Calculated properties

HISS run on Si dangling bond with three C neighbors and an added F atom near the polar 4H-SiC/SiO₂ interface in model 3, distance from interface 1 0.7 Å, within 4H-SiC, (0001) Si-face in contact with SiO₂ (remark: one site in one model; shallow levels aren't counted; a lower structure may be missing) finished: stable charge across the gap of 4H-SiC = 0.00 e